Computed values

DD-PBE0 on HSE06 geometries gives the V_Y–N_O center in cubic yttrium sesquioxide (charge 0, spin 1, on the Y site with 6 O at a mean 2.28 Å, about C1 symmetry, nucleus: Y with 5 O at 2.16 to 2.29 Å and 1 N at 2.70 Å, 2.7 Å from the atom with the most spin) (remark: the isotropic part lacks core polarization) a ⁸⁹Y Fermi contact coupling a_iso of -5.57 MHz and a ⁸⁹Y dipolar hyperfine coupling constant T (A∥ = A_iso + 2T) of -1.16 MHz.
DD-PBE0 on HSE06 geometries gives the Zr_Hf–Y_Hf center in ferroelectric orthorhombic hafnium(IV) oxide (charge 0, spin 1/2, about C1 symmetry, nucleus: Y with 7 O at 2.15 to 2.43 Å, part of the defect, 4.67 Å from the atom with the most spin) (remark: the electron may be partly the host's own; the isotropic part lacks core polarization) a ⁸⁹Y Fermi contact coupling a_iso of -2.56 MHz and a ⁸⁹Y dipolar hyperfine coupling constant T (A∥ = A_iso + 2T) of -1.65 MHz.